Simulation summary

compound & space group & case & functional & remark & result \\
\hline
ordered Sn0.4Ge0.6Te & No. 8 & +2.4% (001) biaxial strain & DFT (PBE) & - & energy relative to the unstrained cell 1.930 meV/atom; mean in-plane stress, positive in tension 0.777 GPa \\
GaAs & - & -4.5% [111] uniaxial strain & MS2 & - & energy relative to the unstrained cell 20.44 meV/atom; uniaxial stress, positive in tension -6.245 GPa \\
Ba2HgFeS4 & P4/mmm & +1% biaxial strain in the (110) plane & DFT (PBE) & doubtful: it includes the strain energy of another functional's geometry & energy relative to the unstrained cell -6.107 meV/atom \\
SiO2 & No. 33 & +0.8% [001] uniaxial strain & non-SCC DFTB (tight binding) & - & energy relative to the unstrained cell 0.204 meV/atom; uniaxial stress, positive in tension 0.594 GPa \\